crystal & symmetry & system & theory & remark & result & expt. \\
\hline
(110) GaSb-I surface & - & t_film = 6.5 Å & PBEsol & - & E_vac − EF 4.65 eV & work function 4.76 eV (single crystal, (110) face, p-type) \\
ordered In0.5Ga0.5S & R3m, #160 & 2D form, 1-layer & LDA & - & me* 0.20 mₑ & - \\
Sb3Ga3Se6TeS2 & - & 2D form & PBEsol & doubtful: the cell and its end members may not have kept one structure & ΔE_mix vs. isostructural 2D SbGaSe2Te and 2D SbGaSe2S -3.166 meV/atom & - \\
CuIn2Al3O8 & P1, #1 & - & RPBE & doubtful & near-Fermi-level density of states (DOS, window half-width ≈ 0.4 eV) 0.105 states/eV per atom & - \\
PbSnS2 & Amm2, #38 & neutral lead-on-sulfur antisite defect (5-fold site), supercell size: 24 atoms, reference: pure elements & PET-OMat-S (machine-learned potential) & - & energy of formation 2.30 eV & - \\
(10-10) hexagonal ZnS surface & - & t_film = 13.1 Å & PBEsol & - & theoretical lowest direct bandgap 2.225 eV & bulk ZnS (2H, P63mc): band gap 3.91 eV (2 K, gap at Gamma) \\
Ga2BiSe4 & P4/nnc, #126 & neutral copper interstitial defect, supercell size: 28 atoms, reference: pure elements & PBEsol & - & energy of formation 1.32 eV & - \\
ZrWAl6 & C2/m & Sn substituting for Al (next to 8 Al, 2 W and 2 Zr), under +1% of biaxial strain in the (001) plane ({101} on the underlying tetragonal axes), 2.78% Sn & LDA & - & near-Fermi-level density of states (DOS, window half-width ≈ 0.4 eV) 0.316 states/eV per atom & - \\